Simulation summary

CoSi2 in Fm-3m, free-standing 0.71 nm thick (100) film, 5 atomic layers, both faces Si-terminated, with 7.1 O atoms/nm² adsorbed in an ordered layer on the top face by PBEsol on rescaled r2SCAN geometries (remark: not checked against measurements) → E_ads per O atom (vs. ½ O2, negative = exothermic, ZPE excluded) -3.24 eV
the gas-phase reaction Hf(NMe2)(OMe)3 → Hf(NMe2)(OMe)2 + OMe by a collision-limit estimate on CCSD(T)//PBE0-D3(BJ) (remark: not checked against measurements) → log10 of an upper bound on the high-pressure rate constant in s⁻¹ at 200 °C -36.1, log10 of an upper bound on the high-pressure rate constant in s⁻¹ at 300 °C -26.5, log10 of an upper bound on the high-pressure rate constant in s⁻¹ at 400 °C -19.8
Mo(C6H6)2 on NH-covered TiN(111) (θ = 1 ML NH, next-layer N sites), 1.08 intact molecules per nm² by r2SCAN+rVV10 (remark: an idealized termination) → shortest nonbonded H···H distance between adsorbate and surface 1.95 Å
cubic Mo in Im-3m, compressive loading in the [100] direction, uniaxial stress state by r2SCAN → transverse strain perpendicular to the loading direction and to [010] at 10.5% compressive strain 3.7 %, transverse strain perpendicular to the loading direction and to [010] at 12% compressive strain 4.8 %